## pristine W(110), surface W atom (bonded to H and 10 W, and to Br of the adsorbate; 0.1 Å above the adsorbate-free surface's top heavy atom) beside reacted HBr (split into Br (on W) and H (on W)), adsorption density 0.88 nm⁻²
r²SCAN ΔSCF on r²SCAN+rVV10 geometries results
remark: its lab check passed, but had no case like this; other products may be lower
EB(W 4f7/2) (EF = 0, calibrated to one experimental line): 31.37 eV
EB(W 4f7/2) − EB(substrate W 4f7/2): -0.02 eV
W 4f7/2 CLS in the initial-state approximation, relative to the substrate peak: 0.14 eV
final-state (screening) contribution to the W 4f7/2 binding energy shift from the substrate line: -0.16 eV

## gaseous bis(tert-butylimido)bis(dimethylamido)tungsten (W(NtBu)2(NMe2)2), W atom (bonded to 4 N), isolated gas-phase molecule
r²SCAN ΔSCF on r²SCAN+rVV10 geometries results
remark: its lab check passed, but lacked some of these elements; its calibration, in a metal, may not carry over; less sure for a transition metal in a compound
W 4f7/2 ionization potential (IP, relative to vacuum, aligned to one experimental line): 38.14 eV

## amorphous Al2O3 between W(110) electrodes with 6.2 more O per nm², W atom (bonded to 1 O at 2.27 Å, 8 W at 2.60 to 3.40 Å and 1 Al at 2.73 Å; in the electrode's outer plane) in a stack
r²SCAN ΔSCF results
remark: atoms' shifts narrowly missed their lab check; one small model of the interface; the stack has a lower, rebuilt form
EB(W 4f7/2) relative to EF, calibrated to one measured peak: 30.92 eV
W 4f BE shift vs. the electrode-interior average: -0.19 eV

## amorphous SiO2 bearing 4.1 OH groups per square nanometer, W atom (in F4W; bonded to 4 F, and to 2 O of the surface) of the adsorbed product of the step O-H* + O-WF5* → (O)2WF4* + HF (earlier: WF6 binds at O-H and loses F as HF), adsorption density 0.69 nm⁻²
PBEsol ΔSCF on r²SCAN+rVV10 geometries results
remark: its lab check passed, but had no case like this; one small patch, and a learned potential made the glass; the surface is metastable, as it has a lower form; its calibration, in a metal, may not carry over; the product may have lower forms; less sure, as electrons probably drifted into a level that the hole pulls down; functionals disagree widely; less sure for a transition metal in a compound
W 4f7/2 core ionization energy (relative to the vacuum level of the surface with no adsorbate, calibrated using one experimental peak): 42.87 eV

## monoclinic HfO2(010) between W(110) electrodes, mean line of the regular W atoms inside the electrode in a stack
r²SCAN ΔSCF results
remark: one small model of the interface
EB(W 4f7/2) relative to EF, calibrated to one measured peak: 31.03 eV

## (110) surface of molybdenum with a 2×1 superstructure of oxygen in threefold hollows at half-monolayer coverage, W atom (bonded to 6 C) of intact adsorbed W(CO)6, adsorption density 0.89 nm⁻²
PBEsol ΔSCF on r²SCAN+rVV10 geometries results
remark: its lab check passed, but had no case like this; its calibration, in a metal, may not carry over; at best metastable, as a reacted form is lower; less sure for a transition metal in a compound
EB(W 4f7/2) (EF = 0, calibrated to one experimental line): 31.16 eV

## β-Si3N4(0001) termination carrying 6.0 NH2 + 6.0 NH per nm², W atom (in F5W; bonded to 5 F, and to N of the surface) of the adsorbed product of the step N-H* + WF6 → N-WF5* + HF, adsorption density 0.67 nm⁻²
PBEsol ΔSCF on r²SCAN+rVV10 geometries results
remark: its lab check passed, but had no case like this; its calibration, in a metal, may not carry over; the product may have lower forms; less sure, as electrons probably drifted into a level that the hole pulls down; functionals disagree widely; less sure for a transition metal in a compound
W 4f7/2 core ionization energy (relative to the vacuum level of the surface with no adsorbate, calibrated using one experimental peak): 38.78 eV

## adsorbate-free (111) surface of CoSi2 with Si/Co/Si as its top three atomic layers, W atom (in C5O5W; bonded to 5 C, and to 2 Si and Co of the surface) of reacted W(CO)6 (split into C5O5W (on Co and Si) and CO (on Co)), adsorption density 0.91 nm⁻²
PBEsol ΔSCF on r²SCAN+rVV10 geometries results
remark: its lab check passed, but had no case like this; its calibration, in a metal, may not carry over; other products may be lower; less sure for a transition metal in a compound
EB(W 4f7/2) (EF = 0, calibrated to one experimental line): 31.38 eV